Computed values

When the (110) surface of zinc-blende SiGe [F-43m] (9.8 Å film, hydrogen-capped) is calculated with rSCAN, the IP is 4.70 eV.
When a CoN(110) slab [F-43m, cubic] (thickness t = 6.0 Å) is calculated with vdW-DF-cx (remark: doubtful: it includes the strain energy of another functional's geometry), the surface energy σ is 1.77 J/m².
We ran DFT (PBEsol) on a neutral N interstitial in Fe2Ni [Immm] (27-atom cell) and found that its maximum displacement of a host atom from its unrelaxed position is 0.139 Å.
When a neutral Mg-on-I antisite in a sheet of MgI2 (36-atom cell) is calculated with DFT (PBEsol), the IP is 3.83 eV.
We ran DFT (PBEsol) on ReMoWO9 [P3m1, trigonal] (remark: doubtful: it includes the strain energy of another functional's geometry) and found that its E_f is -1.94 eV/atom.
When a Zr dopant on an Y site (Zr_Y) in YSeH [P-6m2, hexagonal] ((0001) biaxial strain ε_∥ = +0.5% (ordered-cell indexing), 1 of 8 sublattice sites) is calculated with DFT (PBE) (remark: doubtful), the total spin moment per cell is 0.242 μ_B and the largest single-site spin moment (m_max) is 0.077 μ_B.
When a Hf dopant on a W site (Hf_W) in ordered W0.5Mo0.5N [P-3m1, trigonal] (1 in every 9 substituted) is calculated with DFT (PBE) (remark: doubtful: it includes the strain energy of another functional's geometry), the substitutional energy is -2.52 eV.
When an alpha-GaN(10-10) slab (thickness t = 8.3 Å) is calculated with DFT (r2SCAN), the calculated min. direct gap is 2.012 eV. Experimentally, bulk GaN (wurtzite, P63mc) has a band gap of 3.5 eV (300 K).
When Pb3SSeTe [P3m1] is calculated with DFT (LDA), the lattice constant a is 4.297 Å, the unit-cell parameter c is 10.52 Å, the mass density is 8.489 g/cm^3, the average nearest-neighbor distance is 2.995 Å and the shortest interatomic contact is 2.932 Å.
When Mo2Cr2CN3 [P3m1, trigonal] is calculated with DFT (PBEsol), the lattice constant a is 2.792 Å and the unit-cell parameter c is 10.65 Å.
We ran hybrid DFT (HSE06) on the (11-20) surface of AlB3N4 [P3m1] (6.8 Å film) and found that its electron affinity is 2.75 eV.
We ran DFT (r2SCAN) on a neutral As vacancy (next to 2 Ga and 2 In) in InGa2AlAs4 [P-4m2] (64-atom cell, from the pure elements) and found that its formation energy is 2.93 eV.
We ran PET-OMAD-S (machine-learned potential) on an AuCu I(110) slab (thickness t = 12.3 Å) and found that its surface energy σ is 1.42 J/m².
When a Se dopant on an I site (Se_I) in AgO4I [I-42m, tetragonal] (1 in every 4 substituted) is calculated with SevenNet-l3i5+D3(BJ) (machine-learned potential), the substitutional energy is -1.34 eV.
We ran r²SCAN+D3(BJ)-ATM on an Al dopant on a Cd site (Al_Cd) in CdZn5STe5 [P3m1, trigonal] (1 in every 4 substituted) (remark: doubtful: it includes the strain energy of another functional's geometry) and found that its substitutional energy is 0.92 eV.
We ran SevenNet-l3i5 (machine-learned potential) on ordered GaAl0.5In0.5O3 [R3, rhombohedral] and found that its compression modulus is 187 GPa.
When a neutral Ti vacancy in TiSi [Cmmm] (32-atom cell, Ti-rich) is calculated with DFT (PBE), the formation energy is 1.63 eV.
We ran PBE+U on Rb2NiO2 [I4/mmm, tetragonal] and found that its net magnetization is 0.40 μB per atom.
We ran DFT (PBE) on a 4H-ZnS(11-20) slab [P63mc, hexagonal] (thickness t = 3.8 Å) and found that its average nearest-neighbor distance is 2.264 Å, its slab thickness between the outermost nuclei is 2.236 Å and its shortest interatomic contact is 2.264 Å.
When an ordered In0.5Sc0.25Al0.25N(010) slab [Cm, monoclinic] (thickness t = 5.2 Å) is calculated with DFT (PBE), the average nearest-neighbor distance is 1.965 Å, the slab thickness between the outermost nuclei is 3.602 Å and the shortest interatomic contact is 1.822 Å.
When a RuNiSi4(101) slab [P4/mmm, tetragonal] (thickness t = 9.5 Å) is calculated with DFT (PBEsol), the near-Fermi-level density of states (DOS, window half-width ≈ 0.2 eV) is 0.522 states/eV per atom.
We ran DFT (r2SCAN) on Ba2H3NSe6 [P-62m, hexagonal] and found that its mean atomic volume is 24.7 Å³ per atom.
When an ordered AlP0.2As0.8(100) slab [Imm2, orthorhombic] (thickness t = 6.0 Å) is calculated with RPBE, the calculated min. direct gap is 0.521 eV.
We ran DFT (PBE) on In5AlAs2Sb4 [P3m1, trigonal] and found that its lattice constant a is 4.539 Å and its unit-cell parameter c is 22.23 Å.